Simulation summary

one Al atom on free-standing graphene with a divacancy whose 4 rim atoms each carry one H, at the transition state for passing through; r2SCAN+rVV10; minimum Al–H distance: 1.82 Å